First-principles data

1. In-Zn-O in the amorphous phase (In:Zn at. ratio 5:1), O atom (neighbours In at 2.07 Å (which has 3 O), In at 2.16 Å (6 O), In at 2.28 Å (6 O), In at 2.36 Å (6 O); 3.08 Å from the defect) at an O vacancy (charge +1; the missing O was bonded to 3 In; nearest metals In at 1.8 Å, In at 2.0 Å, In at 2.2 Å, In at 3.6 Å and In at 3.6 Å): DFT-r2SCAN (remark: not checked against measurements; a learned potential made the glass; this form is never the stable one in HSE06) ¹⁷O Fermi contact term -26.5 MHz, smallest-magnitude ¹⁷O A-tensor principal component -14.5 MHz, principal value of A(¹⁷O) with the second-largest magnitude -14.6 MHz, principal ¹⁷O hyperfine coupling constant of largest magnitude -50.4 MHz